r2SCAN predicts that Cu4P3S4 (P-1) (-0.8% biaxial strain in the (001) plane) has a strain energy per atom of 0.723 meV atom⁻¹ and an avg. in-plane stress (+ = tension) of -0.883 GPa.

PET-MAD-S 1.6 (machine-learned potential) gives Ti6ZnSn (P4/mmm) (-0.75% biaxial strain in the (001) plane) a strain energy per atom of 0.403 meV atom⁻¹ and an avg. in-plane stress (+ = tension) of -0.475 GPa.

PET-OMat-S (machine-learned potential) gives cubic hafnium(IV) nitride (+2.4% [111] uniaxial strain, lateral dimensions fixed) a strain energy per atom of 5.712 meV atom⁻¹ and a uniaxial stress (tension positive) of 6.559 GPa.

MACE-MPA-0 (machine-learned potential) gives CuAl₂O₄ (copper aluminate) (Fd3̄m, #227) (-1% axial strain in the [111] direction) a strain energy per atom of 0.735 meV atom⁻¹ and a uniaxial stress (tension positive) of -2.399 GPa.

EAM (force field) predicts that Co (P4132) (-1.5% biaxial strain in the (110) plane) has a strain energy per atom of 4.062 meV atom⁻¹ and an avg. in-plane stress (+ = tension) of -3.840 GPa.

MACE-MPA-0 (machine-learned potential) predicts that Pb₅S₂SeTe₂ (I4mm, #107) (under biaxial strain of +3% in the (110) plane) has a strain energy per atom of 11.57 meV atom⁻¹ and an avg. in-plane stress (+ = tension) of 1.796 GPa.

PET-MAD-S 1.6+D3(BJ) (machine-learned potential) predicts that Mg₃Cd₂S₃Se₂ (Imm2, #44) (under biaxial strain of +1.6% in the (010) plane, other dimensions fixed) has a strain energy per atom of 4.943 meV atom⁻¹ and an avg. in-plane stress (+ = tension) of 1.936 GPa.

MACE-MPA-0 (machine-learned potential) predicts that Mg₄S₂SeTe (P3m1, #156) (under biaxial strain of -1% in the (0001) plane) has a strain energy per atom of 1.222 meV atom⁻¹ and an avg. in-plane stress (+ = tension) of -0.730 GPa.

PBEsol predicts that Au8In (I4/mmm) (-2.25% uniaxial strain along [110], other dimensions held) has a strain energy per atom of 5.346 meV atom⁻¹ and a uniaxial stress (tension positive) of -4.323 GPa.

LDA gives cinnabar (mercury sulfide) (P3₂21, #154) (under biaxial strain of -1.5% in the (112̄0) plane) a strain energy per atom of 3.099 meV atom⁻¹ and an avg. in-plane stress (+ = tension) of -1.571 GPa.

rev-vdW-DF2 predicts that AlPt₂Ti (P4/mmm, #123) (under biaxial strain of -3% in the (001) plane) (remark: doubtful) has a strain energy per atom of 17.77 meV atom⁻¹.

PET-OMat-S (machine-learned potential) gives Pd₂SrSi₂ (P4/nmm, #129) (applied [001]–[110] shear of +3.38%) a strain energy per atom of 3.016 meV atom⁻¹ and a σ_shear of 1.515 GPa.

MACE-MPA-0 (machine-learned potential) gives Ga₂B₂P₃Sb (R3m, #160) (under biaxial strain of +4.5% in the (0001) plane, other dimensions fixed) a strain energy per atom of 48.39 meV atom⁻¹ and an avg. in-plane stress (+ = tension) of 8.553 GPa.

MACE-MPA-0 (machine-learned potential) gives RuNiIr₆ (Cmmm, #65) (under biaxial strain of +2.4% in the (001) plane, other dimensions fixed) a strain energy per atom of 41.37 meV atom⁻¹ and an avg. in-plane stress (+ = tension) of 18.32 GPa.

MACE-MPA-0 (machine-learned potential) gives Cu₄AuU (F4̄3m, #216) (+1.6% axial strain in the [001] direction) (remark: not the ground state) a strain energy per atom of 1.349 meV atom⁻¹ and a uniaxial stress (tension positive) of 1.728 GPa.

LDA gives KCsTeSe (P3m1, #156) (+2.4% [112̄0] uniaxial strain, lateral dimensions fixed) a strain energy per atom of 1.929 meV atom⁻¹ and a uniaxial stress (tension positive) of 0.665 GPa.

PET-MAD-S 1.6 (machine-learned potential) predicts that SnCu₅ (R32, #155) (applied [11̄00]–[0001] shear of +2.25%) has a strain energy per atom of 0.993 meV atom⁻¹ and a σ_shear of 1.067 GPa.

r2SCAN predicts that PdCu8 (I4/mmm) (-1.2% uniaxial strain along [001]) has a strain energy per atom of 0.280 meV atom⁻¹ and a uniaxial stress (tension positive) of -0.657 GPa.

MACE-MPA-0 (machine-learned potential) predicts that pyrite-type lead dioxide (Pa3̄, #205) (under biaxial strain of -0.5% in the (001) plane) has a strain energy per atom of 0.461 meV atom⁻¹ and an avg. in-plane stress (+ = tension) of -1.091 GPa.

PET-MAD-S 1.6+D3(BJ) (machine-learned potential) gives Cd₆S₂SeTe₃ (P3m1, #156) (under biaxial strain of -0.8% in the (101̄0) plane) a strain energy per atom of 0.765 meV atom⁻¹ and an avg. in-plane stress (+ = tension) of -0.510 GPa.

r2SCAN+D3(BJ) predicts that C₂Cl₂FNS (P2₁2₁2₁, #19) (under biaxial strain of +1.2% in the (001) plane) has a strain energy per atom of 0.219 meV atom⁻¹ and an avg. in-plane stress (+ = tension) of 0.148 GPa.

MACE-MPA-0 (machine-learned potential) gives CuLuO₃ (Pbcm, #57) (applied [010]–[001] shear of +0.75%) a strain energy per atom of 0.118 meV atom⁻¹ and a σ_shear of 0.425 GPa.

MACE-MPA-0 (machine-learned potential) predicts that a nanosheet of As₅P (biaxially strained in plane by +0.75%) has a strain energy per atom of 0.981 meV atom⁻¹ and an average in-plane stress σ2D (+ tensile, − compressive) of 0.493 N/m.

GFN1-xTB (tight binding) predicts that GeSi₅ (P3m1, #156) (+1.2% axial strain in the [112̄0] direction) has a strain energy per atom of 1.199 meV atom⁻¹ and a uniaxial stress (tension positive) of 1.424 GPa.